cubic diamond (C), interstitial Mn atom, growth conditions most conducive to defect formation / r2SCAN with HSE06 band edges / E$_f$(q = +2, E$_F$ = E$_{VBM}$): 13.80 eV / E$_f$(q = +1, E$_F$ = E$_{VBM}$): 13.29 eV / E$_f$(q = 0, E$_F$ = E$_{VBM}$): 15.21 eV / E$_f$(q = -1, E$_F$ = E$_{VBM}$): 18.71 eV / E$_f$(q = -2, E$_F$ = E$_{VBM}$): 23.85 eV
sulvanite-type Cu$_3$VTe$_4$, (111) surface plane, terminated by 3 Cu over 4 Te, from the bulk band edges / HSE06 / valence band maximum below the vacuum level: 6.0 eV
tetragonal SrCa$_2$LaIr (P4/mmm, No. 123), (110) surface plane, terminated by SrLaIr over 2 Ca and, on the other side, terminated by 2 Ca over SrLaIr / r2SCAN / average surface formation energy: 0.74 J/m2 / average of the principal surface stresses (mean of both faces, tension positive): 0.6 N/m
orthorhombic Mg$_4$Te$_3$S (Pmn2$_1$, No. 31), N on the S site / r2SCAN+rVV10 with HSE06 band edges (remark: further charges may be stable) / unpaired electron count at charge 0: 1 / unpaired electron count at charge -1: 0.00